Crystal & System & Functional & Remark & Core-level Ir 4f7/2 binding energy (from the Fermi level, calibrated to one measured line) [eV] & Core-level Ir 4f7/2 binding-energy shift (relative to the substrate's own line) [eV] \\
\hline
bare (111)-oriented iridium surface & surface Ir atom (bonded to 9 Ir, and to Ga of the adsorbate; level with the adsorbate-free surface's top heavy atom; one of 3 alike) beside the adsorbed product of the step GaMe3 → GaMe2* + Me*, θ = 0.98 nm⁻² & PBEsol ΔSCF on r²SCAN+rVV10 geometries & its lab check passed, but had no case like this; the product may have lower forms & 60.35 & -0.45 \\